Calculated properties

[RPA@r²SCAN] Mo5WPt2 (C2/m): Mo₃Pt–W₃Pt mixing energy (P2/m endmembers as reference) = -6.485 meV atom⁻¹